Al2TiYO6 [R3], Pb_Al (site 1 of 2), 12.5% Pb by DFT (PBEsol) => theoretical largest gap near EF 1.943 eV, theoretical energy of the lowest unoccupied state relative to the highest occupied state 0.000 eV
Ga3In4P6As [Cm], Pb_In (site 3 of 4), 25% Pb by DFT (PBEsol) => theoretical largest gap near EF 0.247 eV, theoretical energy of the lowest unoccupied state relative to the highest occupied state 0.000 eV
In2SeS [R3m], sheet, 2 layers by PBE+D3(BJ) (remark: doubtful) => CBM depth below vacuum 4.86 eV
Nb2CSb MAX phase [P63/mmc], (11-20) surface, 6.6 Å film by DFT (r2SCAN) => surface energy σ 1.88 J/m^2
SnGeSeTe [Pmc2_1], two-dimensional crystal, 2 layers by DFT (PBE) (remark: doubtful) => E_vac − E_VBM 4.18 eV
MnAu2Al [Fm-3m], (110) surface, 4.5 Å film by RPBE => DOS near EF (about ±0.2 eV) 0.486 states/eV per atom, spin polarisation in the vicinity of the Fermi level -5.44 %, largest atomic spin magnetic moment 4.145 μ_B
Ni5CoFeMn [P4/mmm], neutral Co_Ni (next to 4 Mn and 8 Ni), 32-atom cell, from the pure elements by MACE-MPA-0 (machine-learned potential) => formation energy E_f 0.42 eV
Mn2CsP2 [I4/mmm], neutral V_P, 25-atom cell by vdW-DF => DOS near EF (about ±0.4 eV) 0.660 states/eV per atom, spin polarisation in the vicinity of the Fermi level -52.92 %, total magnetic moment per cell 19.86 μ_B, largest atomic spin magnetic moment 2.588 μ_B